Computed values

r2SCAN on HSE06 geometries predicts that the complex formed by a vacant oxygen site and calcium on the hafnium site in monoclinic hafnium(IV) oxide (charge +1, spin 1/2, on the O site with 3 Hf at a mean 2.08 Å, about C1 symmetry, nucleus: O with 4 Hf at 2.14 to 2.24 Å, 2.71 Å from the atom with the most spin) (remark: this charge is never the stable one) has a quadrupolar coupling constant χ of oxygen-17 of -0.83 MHz and a local spin population from Voronoi analysis of 0.022 electrons.
r²SCAN predicts that the complex formed by boron on the gallium site and arsenic on the nitrogen site in wurtzite gallium mononitride (total magnetization (μB): 0 for q = +2, 1 for q = +1) (remark: one charge would lose its carrier to a band) has a ΔQ in the one-dimensional configuration coordinate diagram (+2/+1) of 4.42 amu^½ Å and a maximum ionic displacement between the +2 and +1 charge states of 0.57 angstrom.